| Crystal | Case | Functional | Remark | log10 uptake rate on Ru(0001) minus log10 uptake rate on SiOCH at 150 °C | log10 uptake rate on Ru(0001) minus log10 uptake rate on SiOCH at 250 °C | log10 uptake rate on Ru(0001) minus log10 uptake rate on SiOCH at 350 °C |
|---|---|---|---|---|---|---|
| bare Ru(0001) against SiOCH (modelled by methylated amorphous SiO2 with 2.8 Si-CH3 and 1.4 OH per nm²) | initial uptake of tetrakis(dimethylamido)titanium with no inhibitor, 10 Pa precursor partial pressure | transition-state theory on r²SCAN+rVV10 (no better than guessing on published processes) | this method missed its lab check on sticking probabilities; first steps on ideal surfaces, not a film's selectivity; one patch of a glass that a learned potential made; the slab may have a lower form; this approach missed its lab check on selectivity; uptake on Ru(0001) may be too high; uptake on SiOCH may be too high | 0.0 | 0.0 | 0.0 |